| formula | symmetry | system | functional | remark | result |
|---|---|---|---|---|---|
| HfZrO4 | Pc | Ti on Hf's site next to interstitial H, polar orthorhombic phase, Hf and Zr in alternate (001) planes, charge -3, C1 symmetry, local vibrational mode: the highest of 3 | r²SCAN | - | Δω$_{harm}$ (H→D at the defect) -441.5 cm^-1; harmonic H/D frequency ratio with the defect's H replaced by D 1.400 |
| the aqueous conversion of [Cu(H2PO2)(H2O)2] (T-shaped, singlet, ligand bound by 1 O) to [Cu(H2PO2)(H2O)] (linear, singlet, ligand bound by 1 O) | - | balanced by liquid water; ligand, in any protonation state: hypophosphite | ωB97M-V/SMD//B3LYP-D4 with 12 explicit outer waters and a learned potential's vibrations | not checked against measurements; unsure by about 10 kJ/mol | ΔG° at 25 °C 1.0 kJ/mol |
| monoclinic ZrO$_{2}$ | P2$_{1}$/c | gold substituting for zirconium (Au$_{Zr}$), net spin 1 μB at charge -4 and 0 μB at charge -5 | DD-r²SCAN + one-dimensional multiphonon theory with HSE06 coupling | it has rearranged away from the named sites; one charge is never the lowest (negative U); an unsure charge correction; from an extrapolated curve; other routes probably dominate; the repulsion is overstated; such values missed their lab check badly, and real capture can be far faster | electron-capture cross section of the -4 charge state at 300 K, direct multiphonon process 1.9e-22 cm² |
| a Ga vacancy with added 2 H near the interface of Al2O3 on GaN(0001) | - | 0.8 Å into the GaN from interface 1, the Ga face, (0001), of GaN against Al2O3 | HSE | one site in one model; the defect moves or rebonds away from this site; includes a wider rearrangement of the stack; not checked against measurements | binding energy (positive if bound) relative to 2 separate atoms of interstitial H 5.1 Å into the GaN (Fermi level at the VBM of GaN) 2.04 eV; binding energy (positive if bound) relative to 2 separate atoms of interstitial H 5.1 Å into the GaN (Fermi level at mid-gap of GaN) 6.67 eV |
| OH-covered a-InGaZnO$_{4}$ with 6.9 OH nm⁻² | - | reaction O-H* + O-SiH2I* → (O)2SiH2* + HI (later ligand exchange; following O-H* + SiH2I2 → O-SiH2I* + HI; the grafted Si is bonded to one O of the surface), 1.16 nm² cell | r²SCAN+rVV10 | one patch of a glass that a learned potential made | new Si-O bond length in the product 1.63 angstrom |
| alpha-Al$_{2}$O$_{3}$ | R$\bar{3}$c | nitrogen substituting for oxygen (N$_{O}$), net spin 1 μB at charge +2 and 0 μB at charge +1 | r²SCAN | the spin is unsure; this method missed its lab check | (+/2+) level relative to the valence band maximum 0.34 eV; (+/2+) level's depth below the conduction band minimum 6.81 eV |
| amorphous Ga-Zn-O with Ga:Zn = 1:1 | - | O atom (bonded to 1 Ga and 3 Zn at 1.83 to 2.09 Å), defect-free, quenched sample 6 | LAK on r²SCAN geometries | such values missed their lab check; a learned potential made the glass | ¹⁷O NMR quadrupolar coupling parameter C_Q -3.16 MHz |
| initially bare Al(111), then modified (added Br: 1.2 per nm²) | - | recoil ejection of Br from the surface, kick along the outward normal to the Br atom, which has 1 Br-Al bond to the surface and is outermost, 0.83 nm² cell at 0 K | r²SCAN molecular dynamics | this method missed its lab check on differences between elements' cohesive energies | recoil threshold E$_{th}$, Br removed as BrAl 3.55 eV |
| CO$_{2}$ on O/Ir(211) at an O precoverage of 9.1 atoms/nm² | - | 1.09 nm² cell | rev-vdW-DF2 | this method missed its lab check on clean surfaces; the layer has a lower arrangement that the search missed; the search may have missed a lower arrangement of the layer | adsorption energy E$_{ads}$ (negative = bound) -0.26 eV |
| non-crystalline LaAlO$_{3}$ | - | reaction Al-O + NH3 → Al-NH2 + H-O of one molecule with one Al-O bond, at the bond with the lowest transition state found | PBE0-D3(BJ) on r²SCAN+rVV10 geometries | barely checked against measurements; a learned potential made the glass; probably about 0.2 eV too low, to judge by coupled cluster on molecules; the search is unsure in glasses with a metal | E$_{a}$ (from the molecule's lowest state next to the bond) 0.83 eV |
| amorphous In-Ga-Zn oxide (In:Ga:Zn = 4:1:1) | - | O atom (bonded to 3 In and 1 Ga at 1.96 to 2.44 Å), defect-free, quenched sample 6 | LAK on r²SCAN geometries | such values missed their lab check; a learned potential made the glass | ¹⁷O NMR quadrupolar coupling parameter C_Q 3.19 MHz |
| 4H-SiC | P63mc | Ir on Si's site, 4H polytype, charge -1, spin 1, on the hexagonal site of Si, about Cs symmetry, nucleus: Si with 4 C at 1.85 to 1.90 Å, 3.08 Å from the atom with the most spin, mean of 2 alike | HSE | the ground state is unsure | integrated spin magnetization in the atom's Voronoi volume 0.038 electrons; s contribution to the site's PAW-sphere spin magnetisation 0.002 electrons; l = 1 component of the spin population in the atom's PAW sphere 0.002 electrons; d-projected spin magnetization within the atom's PAW sphere 0.009 electrons |